Simulation summary

formula  space group  system  theory  remark  CBM effective mass [m0]
tetragonal lithium aluminum selenide  I$\bar{4}$2d, tetragonal  -2.4% [100] uniaxial strain, lateral dimensions fixed  LDA  -  0.38
trigonal lead cadmium bromide (Pb$_2$CdBr$_6$)  P$\bar{3}$1m, trigonal  -  LDA  -  0.43
tetragonal MgZn$_4$SSe$_4$  I$\bar{4}$m2, tetragonal  with the lattice vectors of CdZn$_4$SSe$_4$  PBEsol  -  0.12
Sc2Ga4AlInO12  C2  -2% uniaxial strain along [100]  GLLB-SC  doubtful: the differences between the cells may be largely numerical noise or rounding  0.40
orthorhombic C$_6$H$_{10}$N$_2$O$_4$  Ibam, orthorhombic  under 6 GPa pressure  rVV10  -  2.49
trigonal CaAg$_2$C$_2$O$_6$  P$\bar{3}$, trigonal  -  rev-vdW-DF2  -  0.68
ullmannite-type IrBiSe  -  uniaxial [111] strain of -0.8%  PBEsol  -  0.26
Ga2Al4P3Sb3  P-4m2  -  PBEsol  -  0.12